1. SnGe2SeTe2 (space group P3m1): PBE directionally averaged hole effective mass (harmonic mean) 0.201 m0, arithmetic mean of the Voigt and Reuss shear moduli 22.11 GPa, Young's modulus (Voigt–Reuss–Hill average) 53.96 GPa, elastic constant C11 81.83 GPa, elastic constant C12 19.32 GPa
2. scandium tantalate (ScTaO4) (space group I-4m2): PBEsol (remark: doubtful) directionally averaged hole effective mass (harmonic mean) 1.740 m0